Computed values

Calculations on a Zn atom (neighbours O at 1.92, 1.99, 1.99 and 2.11 Å; H at 1.88 Å; nearest metal Zn at 2.78 Å; 1.88 Å from the defect) at interstitial H (charge 0; as H on metal; nearest metals Zn at 1.8 Å, Zn at 1.9 Å, In at 2.5 Å, Ga at 2.8 Å and Zn at 3.4 Å) in a-InGaZnO4 (cooling rate 3 K/ps) with LAK on r2SCAN geometries (remark: a learned potential made the glass; the structure isn't a minimum in HSE06; the isotropic part lacks core polarization; this form is never the stable one in HSE06) yield an isotropic part of the ⁶⁷Zn hyperfine interaction of -38.3 MHz, a principal ⁶⁷Zn hyperfine coupling constant of smallest magnitude of -26.4 MHz, a principal value of A(⁶⁷Zn) with the second-largest magnitude of -37.8 MHz and a ⁶⁷Zn hyperfine coupling Azz (largest-magnitude principal value) of -50.6 MHz.